Task: estimate the r²SCAN+rVV10 result for Ge3Se2S [P-1].
Answer: average distance from S to its 3 nearest neighbors 2.421 Å

Task: estimate the r²SCAN+D3(BJ) result for PtHf2S4Te2 [Cm, monoclinic].
Answer: average distance from S to its 3 nearest neighbors 2.490 Å

Task: estimate the rVV10 result for Sn3TiTe7S [Pm, monoclinic].
Answer: average distance from S to its 3 nearest neighbors 2.600 Å and average distance from Te to its 3 nearest neighbors 3.003 Å

Q: What does r²SCAN+D3(BJ) give for WMoSe2S2 [P1]?
A: The average distance from S to its 3 nearest neighbors is 2.400 Å.

Q: What does r2SCAN give for Ac2Cs2SeS3 [Pm, monoclinic]?
A: The average distance from S to its 3 nearest neighbors is 3.027 Å and the average distance from Se to its 3 nearest neighbors is 3.134 Å.

Task: estimate the HSE06 result for GaInZnTeS3 [P1, triclinic].
Answer: average distance from S to its 3 nearest neighbors 2.392 Å

Task: estimate the r²SCAN+D3(BJ) result for Ga3In3Se2STe3 [P1, triclinic].
Answer: average distance from S to its 3 nearest neighbors 2.494 Å

Q: What does r²SCAN+D3(BJ) give for Ga2Se2S [Cm, monoclinic]?
A: The average distance from S to its 3 nearest neighbors is 2.433 Å and the average distance from Se to its 3 nearest neighbors is 2.486 Å.

Q: What does r2SCAN give for Y2K2Se3S [Cm, monoclinic]?
A: The average distance from S to its 3 nearest neighbors is 2.780 Å and the average distance from Se to its 3 nearest neighbors is 2.884 Å.

Task: estimate the HSE06 result for Ir3Na3Se5S [Cm, monoclinic].
Answer: average distance from S to its 3 nearest neighbors 2.416 Å and average distance from Se to its 3 nearest neighbors 2.506 Å

Q: What does HSE06 give for MnGa2S2O2 [C2] (remark: not the ground state)?
A: The average distance from S to its 3 nearest neighbors is 2.339 Å and the average distance from O to its 3 nearest neighbors is 1.943 Å.

Task: estimate the r²SCAN+D3(BJ) result for Ga2Al2Te3S3 [Cm].
Answer: average distance from S to its 3 nearest neighbors 2.401 Å and average distance from Te to its 3 nearest neighbors 2.685 Å